First-principles data

r2SCAN run on amorphous Ga-Zn mixed oxide with a molar Ga-to-Zn ratio of 2:1, O atom (bonded to 2 Ga and 2 Zn; 3.76 Å from the defect) at an O vacancy (charge +2; the missing O was bonded to 3 Ga; nearest metals Ga at 1.7 Å, Ga at 1.9 Å, Ga at 2.5 Å, Ga at 3.3 Å and Zn at 3.3 Å) (remark: such values missed their lab check; a learned potential made the glass; includes a lasting rearrangement of the glass) finished: electric quadrupole coupling constant C_Q of the O-17 nucleus = -3.66 MHz, asymmetry parameter of the nuclear quadrupole interaction = 0.65
PBE0-D3(BJ)//ωB97X-D3(BJ) run on gas-phase protolysis Hf(N(CH3)2)3Cp + N2H4 → Hf(N(CH3)2)3(NH2NH) + CpH (remark: the same calculation in ωB97M-V missed its lab check on activation energies) finished: Δ‡H at 298 K (singlet PES, referenced to separated reactants) = 68.2 kJ mol⁻¹
LAK on r2SCAN geometries run on amorphous In-Ga oxide (In:Ga = 3:1), O atom (bonded to 3 In and 1 Ga; 2.97 Å from the defect) at an O vacancy (charge +2; the missing O was bonded to 2 In and 1 Ga; nearest metals In at 2.3 Å, Ga at 2.3 Å, In at 2.4 Å, Ga at 3.2 Å and In at 3.4 Å) (remark: such values missed their lab check; a learned potential made the glass; includes a lasting rearrangement of the glass) finished: electric quadrupole coupling constant C_Q of the O-17 nucleus = -2.78 MHz
r2SCAN+rVV10 run on Pnma NiSi(010) ∥ bilayer graphene coincidence interface with P on an Si site, a single solute atom per 1.13 nm², 4:21 in-plane cell ratio, misoriented by 12.6°, graphene strained 2.4%/1% (remark: not checked against measurements; an idealized interface, with no sites tried inside the graphene) finished: E_seg,min (from a substitutional site in bulk NiSi, negative if bound) = -0.74 eV